Calculated properties

r²SCAN+rVV10 run on bare (0001)-oriented cobalt surface, surface Co atom (bonded to 9 Co, and to N of the adsorbate; 0.2 Å above the adsorbate-free surface's top heavy atom; one of 2 alike) beside intact adsorbed benzotriazole, 1.19 nm⁻² coverage finished: d_min(Co–Co) = 2.43 Å, largest bond length d(Co–Co) = 2.53 Å, Co(surface)-N(adsorbate) bond distance = 2.08 Å